Computed values

With HSE06 hybrid DFT, we obtain for F₃SSr₃ (space group R-3) an electronic contribution to the dielectric constant of 3.96, a refraction index of 1.99, a linear birefringence of 0.068, an optical reflectivity at photon energies below Eg of 0.109 and an electronic polarizability αe of 18.3 Å³ per formula unit.